formula & space group & functional & atomic volume [Å^3/atom] \\
\hline
Zn$_{2}$PdCu$_{3}$Ca & Fmm2, No. 42 & r²SCAN & 15.1 \\